DFT results

Hf1 P1 Zr1 (space group P6_3mc) by DFT-r2SCAN => formation energy -0.85 eV/atom
F1 K3 Se1 (space group Pm-3m) by HSE06, on r2SCAN's cells => HSE06 gap's slope with pressure 170.8 meV per GPa
Ca1 Fe1 N2 (space group I-42d) by DFT-r2SCAN => largest atomic moment 2.41 μB, magnetisation 0.00 T, size of the spin polarisation at Fermi level 0.0 %, lead of parallel spins over the best other order -397 meV per magnetic atom
Ta2BSe2 (space group P-3m1) by HSE06+D3 => calculated band gap 0.00 eV
Mo2 N3 Ti1 (space group P6_3/mmc) by DFT-PBE => volume 10.0 Å³/atom
La1 P1 S1 (space group Pnma) by DFT-r2SCAN => density 4.87 g/cm³, cohesive energy 5.26 eV/atom, states at Fermi level 0.005 per eV per atom
F2 Fe1 I4 Nb1 (space group C2/m) by DFT-r2SCAN => formation energy -1.33 eV/atom
I15 La5 S8 (space group P1) by DFT-r2SCAN => formation energy -1.25 eV/atom